| crystal | space group | method | result |
|---|---|---|---|
| Heusler HoPd2Pb | - | PBEsol, quasi-harmonic to first order | mean linear thermal expansivity at 300 K calculated with the PBEsol functional 19.5 10⁻⁶/K; average Grüneisen parameter at 300 K (PBEsol) 3.05; isochoric thermal pressure coefficient at 300 K calculated with the PBEsol functional 6.53 MPa/K |
| LiCuAl | P-62m | PBEsol, quasi-harmonic to first order | mean linear thermal expansivity at 300 K calculated with the PBEsol functional 19.8 10⁻⁶/K; average Grüneisen parameter at 300 K (PBEsol) 1.64 |
| Cu2S | P43212 | PBEsol, quasi-harmonic to first order | mean linear thermal expansivity at 300 K calculated with the PBEsol functional 16.9 10⁻⁶/K; DFT-PBEsol average linear TEC in the range 300–1000 K 17.7 10⁻⁶/K; average Grüneisen parameter at 300 K (PBEsol) 2.03; isochoric thermal pressure coefficient at 300 K calculated with the PBEsol functional 5.50 MPa/K |
| Hf2BN | R3m | PBEsol, quasi-harmonic to first order | mean linear thermal expansivity at 300 K calculated with the PBEsol functional 5.9 10⁻⁶/K; DFT-PBEsol average linear TEC in the range 300–1000 K 7.1 10⁻⁶/K; average Grüneisen parameter at 300 K (PBEsol) 1.51 |
| Ni4BeB4 | C2/m | PBEsol, quasi-harmonic to first order | mean linear thermal expansivity at 300 K calculated with the PBEsol functional 9.2 10⁻⁶/K; DFT-PBEsol average linear TEC in the range 300–1000 K 11.2 10⁻⁶/K; average Grüneisen parameter at 300 K (PBEsol) 1.75; isochoric thermal pressure coefficient at 300 K calculated with the PBEsol functional 6.92 MPa/K |
| NbW3 | Fm-3m | PBEsol, quasi-harmonic to first order | mean linear thermal expansivity at 300 K calculated with the PBEsol functional 4.6 10⁻⁶/K; DFT-PBEsol average linear TEC in the range 300–1000 K 4.8 10⁻⁶/K; average Grüneisen parameter at 300 K (PBEsol) 1.60 |
| La2Hg2Cd12Zn3 | R-3m | PBEsol, quasi-harmonic to first order | mean linear thermal expansivity at 300 K calculated with the PBEsol functional 22.5 10⁻⁶/K; average Grüneisen parameter at 300 K (PBEsol) 2.40; isochoric thermal pressure coefficient at 300 K calculated with the PBEsol functional 4.68 MPa/K |
| Sc7P3 | P63mc | PBEsol, quasi-harmonic to first order | mean linear thermal expansivity at 300 K calculated with the PBEsol functional 13.7 10⁻⁶/K; DFT-PBEsol average linear TEC in the range 300–1000 K 14.5 10⁻⁶/K; average Grüneisen parameter at 300 K (PBEsol) 1.64; isochoric thermal pressure coefficient at 300 K calculated with the PBEsol functional 3.34 MPa/K |
| LuCuGe | P63mc | PBEsol, quasi-harmonic to first order | mean linear thermal expansivity at 300 K calculated with the PBEsol functional 13.4 10⁻⁶/K; DFT-PBEsol average linear TEC in the range 300–1000 K 13.8 10⁻⁶/K; average Grüneisen parameter at 300 K (PBEsol) 1.80; isochoric thermal pressure coefficient at 300 K calculated with the PBEsol functional 4.15 MPa/K |
| half-Heusler ZrIrAs | F-43m | PBEsol, quasi-harmonic to first order | mean linear thermal expansivity at 300 K calculated with the PBEsol functional 6.8 10⁻⁶/K; DFT-PBEsol average linear TEC in the range 300–1000 K 7.2 10⁻⁶/K; average Grüneisen parameter at 300 K (PBEsol) 1.69 |
| Mg2Pd5ZnB2 | P4/mbm | PBEsol, quasi-harmonic to first order | mean linear thermal expansivity at 300 K calculated with the PBEsol functional 12.6 10⁻⁶/K; DFT-PBEsol average linear TEC in the range 300–1000 K 13.5 10⁻⁶/K; average Grüneisen parameter at 300 K (PBEsol) 2.03; isochoric thermal pressure coefficient at 300 K calculated with the PBEsol functional 5.75 MPa/K |
| Ba3Sr | P63/mmc | PBEsol, quasi-harmonic to first order | mean linear thermal expansivity at 300 K calculated with the PBEsol functional 20.3 10⁻⁶/K; average Grüneisen parameter at 300 K (PBEsol) 0.74; isochoric thermal pressure coefficient at 300 K calculated with the PBEsol functional 0.56 MPa/K |
| anti-post-perovskite V3PN | - | PBEsol, quasi-harmonic to first order | mean linear thermal expansivity at 300 K calculated with the PBEsol functional 8.8 10⁻⁶/K; DFT-PBEsol average linear TEC in the range 300–1000 K 10.2 10⁻⁶/K; average Grüneisen parameter at 300 K (PBEsol) 1.98; isochoric thermal pressure coefficient at 300 K calculated with the PBEsol functional 6.25 MPa/K |
| Cu5ZnAl3 | P-62m | PBEsol, quasi-harmonic to first order | mean linear thermal expansivity at 300 K calculated with the PBEsol functional 16.5 10⁻⁶/K; DFT-PBEsol average linear TEC in the range 300–1000 K 17.4 10⁻⁶/K; average Grüneisen parameter at 300 K (PBEsol) 2.14 |
| PaRe2 | I41/amd | PBEsol, quasi-harmonic to first order | mean linear thermal expansivity at 300 K calculated with the PBEsol functional 4.7 10⁻⁶/K; DFT-PBEsol average linear TEC in the range 300–1000 K 4.9 10⁻⁶/K; average Grüneisen parameter at 300 K (PBEsol) 1.48 |
| DyTaN2 | P63/mmc | PBEsol, quasi-harmonic to first order | mean linear thermal expansivity at 300 K calculated with the PBEsol functional 5.2 10⁻⁶/K; DFT-PBEsol average linear TEC in the range 300–1000 K 6.3 10⁻⁶/K; average Grüneisen parameter at 300 K (PBEsol) 1.54 |